crystal & space group & case & method & remark & result \\
\hline
Ru4Ir5 & I4/mmm & - & r2SCAN+SOC & - & electronic density of states near the Fermi level (within about 0.2 eV) 0.866 states/eV per atom \\
monoclinic ZrICl & C2/m, No. 12 & two-dimensional structure, 2 ML & mBEEF & - & ionization energy 4.49 eV \\
chalcopyrite CuInS2 & I-42d & Pt substituting for Cu, 10% Pt & vdW-DF3-opt1 & - & computed highest occupied to lowest unoccupied eigenvalue gap 0.000 eV \\
tetragonal Pd5Au2Cu & I4/mmm, No. 139 & neutral Pd on the Au site, calculated in a cell of 32 atoms & SOGGA & - & electronic density of states near the Fermi level (within about 0.4 eV) 1.213 states/eV per atom \\
rhombohedral Te2As2S & R-3m, No. 166 & two-dimensional structure, 2 ML & HSE06+D3 & - & electron affinity 3.86 eV \\
orthorhombic Pd5Zn2Si & Pbam, No. 55 & - & r2SCAN & - & unit-cell parameter a 5.415 Å; length of lattice vector b 10.32 Å; lattice parameter c 4.031 Å \\
tetragonal NbPd2 & I4/mmm, No. 139 & (100)-oriented surface, 5.0 Å thick layer & mBEEF & doubtful: it includes the strain energy of another functional's geometry & surface energy per unit area 2.10 J/m^2 \\
MgAs2 & - & (001)-oriented slab, t ≈ 8 Å, outermost As atoms replaced with Bi & PBEsol & - & ionization energy 4.28 eV \\
monoclinic Ag6ZnGa5 & C2/m, No. 12 & - & r2SCAN & - & unit-cell parameter a 9.122 Å; length of lattice vector b 8.963 Å; lattice parameter c 5.029 Å; ρ 8.730 g/cm³; average nearest-neighbor distance ⟨d_NN⟩ 2.792 Å; angle between the a and c axes of the conventional cell 100.9 degrees \\
tetragonal Y2MnAsO8 & I-4m2, No. 119 & - & r2SCAN+rVV10 & - & largest local spin magnetic moment μ_spin 1.532 μB \\
tetragonal ordered SrHf0.5Zr0.5O3 & I4/m, No. 87 & - & PBEsol & - & mean atomic volume 13.6 A^3/atom \\
orthorhombic Ga3AlBAs5 & Imm2, No. 44 & - & PBEsol & - & mean atomic volume 20.7 A^3/atom \\